Computed values

With PET-OMAD-S (machine-learned potential), we obtain for a sheet of Bi4Sb2Te4S5 a ΔE_mix vs. isostructural 2D Bi4Sb2Te9 and 2D Bi4Sb2S9 of 36.35 meV/atom.